Simulation summary

At the LDA level, monoclinic CoCr₂Se₄ (C2/m, no. 12) ((001)-plane biaxial strain: +3%) shows a net magnetization of 0.93 μB per atom.